Formula & Space group & Theory & Result \\
\hline
PdIn4 & Im-3m & r2SCAN meta-GGA & calculated density 7.50 g/cm3; decomposition energy (negative if stable) 116 meV/atom; cohesive energy per atom 2.93 eV atom⁻¹; total DOS at the Fermi energy 0.47 per eV per atom \\
Cs2LiAsO4 & Cmc21 & r2SCAN+rVV10 & calculated density 4.68 g/cm3; decomposition energy (negative if stable) -12 meV/atom; cohesive energy per atom 4.20 eV atom⁻¹ \\
tetragonal YRu$_2$Si$_2$ & I4/mmm & GGA-PBE & calculated density 6.89 g/cm3; decomposition energy (negative if stable) -152 meV/atom; cohesive energy per atom 6.26 eV atom⁻¹; total DOS at the Fermi energy 0.48 per eV per atom \\
monoclinic Li$_3$YBr$_6$ & C2/m & r2SCAN+rVV10 & calculated density 3.84 g/cm3; decomposition energy (negative if stable) 5 meV/atom; cohesive energy per atom 3.70 eV atom⁻¹ \\
ThGeSiN4 & I-4 & r2SCAN meta-GGA & calculated density 6.86 g/cm3; decomposition energy (negative if stable) 71 meV/atom; cohesive energy per atom 5.83 eV atom⁻¹ \\
C15 YPt$_2$ & - & r2SCAN meta-GGA & calculated density 14.23 g/cm3; decomposition energy (negative if stable) 45 meV/atom; cohesive energy per atom 6.33 eV atom⁻¹; total DOS at the Fermi energy 0.45 per eV per atom \\
Ca3PN & Pm-3m & r2SCAN meta-GGA & calculated density 2.64 g/cm3; decomposition energy (negative if stable) 28 meV/atom; cohesive energy per atom 4.10 eV atom⁻¹ \\
rhombohedral K$_4$BeAs$_2$ & R-3m & r2SCAN meta-GGA & calculated density 2.18 g/cm3; decomposition energy (negative if stable) -67 meV/atom; cohesive energy per atom 2.41 eV atom⁻¹ \\
rhombohedral ordered Mg$_{0.5}$Hg$_{0.5}$O & R-3m & r2SCAN meta-GGA & calculated density 8.00 g/cm3; decomposition energy (negative if stable) -2 meV/atom; cohesive energy per atom 3.65 eV atom⁻¹ \\
tetragonal CaPt$_2$Ga$_2$ & I4/mmm & r2SCAN meta-GGA & calculated density 9.95 g/cm3; decomposition energy (negative if stable) 53 meV/atom; cohesive energy per atom 4.73 eV atom⁻¹; total DOS at the Fermi energy 0.42 per eV per atom \\
hexagonal CaPd$_2$Zn$_3$ & P6/mmm & r2SCAN meta-GGA & calculated density 7.19 g/cm3; decomposition energy (negative if stable) -38 meV/atom; cohesive energy per atom 3.05 eV atom⁻¹; total DOS at the Fermi energy 0.39 per eV per atom \\
monoclinic Cs$_2$BaCeO$_4$ & C2/m & r2SCAN meta-GGA & calculated density 5.88 g/cm3; decomposition energy (negative if stable) -15 meV/atom; cohesive energy per atom 4.95 eV atom⁻¹ \\